When a Na substitutional (Na$_{C}$) in cubic diamond (C) (net spin moment: 0 μB for charge +1, 1 μB for charge 0, metastable defect configuration for charge 0) is calculated with r²SCAN (remark: the spin is unsure; may be a broken-symmetry spin state; this method missed its lab check), the transition level above valence band (+1/0) is 1.20 eV and the transition level below conduction band (+1/0) is 3.15 eV.

When lattice diffusion of W in Ru is calculated with RPBE (remark: the same calculation in r2SCAN missed its lab check), the migration barrier of the pair of substitutional W and a vacancy on Ru sites is 2.26 eV.

When P diffusion along the coincident-site Rh(111)/TaN(0001) heterointerface (N-terminated, WC-type TaN) (16:13 lattice match, 13.9° rotation, strains of 1.5% and 1.5% in TaN) is calculated with r²SCAN (remark: this method missed its lab check; an idealized interface), the migration barrier of the pair of substitutional P and a vacancy on Rh sites (along [-101]) is 1.29 eV and the migration barrier of the pair of substitutional P and a vacancy on Rh sites (along [1-21]) is 1.29 eV.

When dissolved Re in TiN (Fm-3m) (rich limits set by the pure elements or spontaneous vacancies, ignoring other compounds) is calculated with PBEsol on r2SCAN geometries (remark: not checked against measurements), the equilibrium activation energy of diffusion as an interstitial, from its most stable site (Ti-rich) is 8.91 eV and the equilibrium activation energy of diffusion as an interstitial, from its most stable site (N-rich) is 11.45 eV.

When a C atom (in C9H24N3Zr; bonded to 3 H and N; C-N 1.44 Å; one of 2 alike) of reacted Zr(NEtMe)4 (split into C9H24N3Zr (on O and Si) and C3H8N (on Si)) on SiO$_{2}$ (amorphous, dried, strained and exposed Si, free OH: 1.4/nm²) (at a coverage of 0.69/nm²) is calculated with PBEsol ΔSCF on r2SCAN+rVV10 geometries (remark: not checked against measurements; one small patch, and a learned potential made the glass; the surface is metastable, as it has a lower form; other products may be lower), the core-level C 1s binding-energy shift (relative to C bonded to 3 H and N in gaseous Zr(NEtMe)4, a mean over 4 such atoms) is 0.10 eV.

We ran rev-vdW-DF2 on the reaction RuCl4* + AlCl2* → AlCl3* + RuCl3* on Al/Ru-terminated RuAl(110) (remark: close to its periodic image, so may depend on the cell's size; the saddle is only one stage's, and another may be higher; DFT didn't follow the whole path) and found that its Ru-Cl distance in the transition state (breaking bond) is 3.31 Å, its Cl-Al distance in the transition state (forming bond) is 2.23 Å, its magnitude of the transition state's imaginary frequency (rigid slab) is 69 cm-1, its net Bader charge on the adsorbate in the transition state is -1.40 e and its zero-point correction to the forward barrier is -0.03 eV.

When Hf diffusion via vacancies in NbN (P$\bar{6}$m2, #187) (on the Nb sublattice, in a pair with one Nb vacancy) is calculated with r²SCAN (remark: not checked against measurements; activation energies built on it missed their lab check), the migration barrier (within the (001) plane) is 3.12 eV, the upper bound on the migration barrier (in all three dimensions) is 3.33 eV and the top of the highest hop in which the guest moves (above the lowest guest-vacancy pair) is 2.67 eV.

We ran r2SCAN+rVV10 on the reaction Mg* + 2 F* + 2 SiCl4(g) → Mg vacancy + MgCl2(g) + 2 SiFCl3(g) at a top Mg atom (originally bonded to 3 O and 3 F) on fluorinated MgO(111), with 13.1 F per nm² (1.22 nm² surface cell) (remark: this method missed its lab check on which materials etch) and found that its overall reaction energy per atom removed is 5.65 eV.

When perovskite CaTiO3 with 4 Na for Ca and 4 Ta for Ti in 8 formula units (one quasi-random cell, stress-free, space group P1, pseudocubic axes a ≤ b ≤ c) is calculated with r2SCAN+rVV10 (remark: not checked against measurements), the lattice constant a is 3.835 Å, the lattice constant b is 3.847 Å, the lattice constant c is 3.853 Å and the volume per formula unit is 56.82 Å³.

We ran PBEsol on HSE06 geometries on Ge on Y's site next to Ge on Y's site in cubic Y2O3 (Ia-3) (charge -1, spin 1/2, on the Y site with 6 O at a mean 2.28 Å and the Y site with 6 O at a mean 2.28 Å, about C1 symmetry) (remark: this charge is never the stable one) and found that its net spin on all the Ge atoms is 0.45 electrons, its net spin on all the O atoms is 0.51 electrons and its net spin on all the Y atoms is 0.04 electrons.

We ran PBE0-D3(BJ)/SMD//B3LYP-D4 with no outer waters on C$_{6}$H$_{8}$N$_{3}$O$_{2}$⁻ binding to [Ce(H$_{2}$O)$_{8}$]³⁺ in water (giving [Ce(C$_{6}$H$_{8}$N$_{3}$O$_{2}$)(H$_{2}$O)$_{7}$]²⁺ + H$_{2}$O) (ligand, in any protonation state: L-histidinate) (remark: the same calculation in ωB97M-V/SMD missed its lab check; the method's mean absolute error on like measurements is 10.0 log units) and found that its log10 of the binding constant at 25 °C is 10.5.

When one HF molecule on free-standing monolayer 1H-MoS2 with two S vacancies, one in each face and as close as they can be is calculated with HSE06-D3(BJ) on r2SCAN+rVV10 geometries (remark: r2SCAN+rVV10 missed its lab check on the few such cases measured; the molecule can also react with the sheet), the adsorption energy (in its physisorption well, negative if bound) is -0.217 eV.